Simulation summary

La2Cr2Si2N (C2/m) by r2SCAN meta-GGA → net magnetic moment μ 0.00 Bohr magnetons per atom
CrO(SeO4) (P-1) by r2SCAN meta-GGA → net magnetic moment μ 0.00 Bohr magnetons per atom
PuI2Br6 (C2/c) by r2SCAN+rVV10 → net magnetic moment μ 0.44 Bohr magnetons per atom
CaFeIrC2 (Cm) by r2SCAN meta-GGA → net magnetic moment μ 0.00 Bohr magnetons per atom
Ti4NbMn5 (P4/mmm) by r2SCAN meta-GGA → net magnetic moment μ 0.38 Bohr magnetons per atom
Rb4Ce3CrS8 (R-3m) by r2SCAN+rVV10 → net magnetic moment μ 0.38 Bohr magnetons per atom
zinc-blende manganese selenide by r2SCAN meta-GGA → net magnetic moment μ 0.00 Bohr magnetons per atom
Fe4Co3 (R-3m) by r2SCAN meta-GGA → net magnetic moment μ 2.37 Bohr magnetons per atom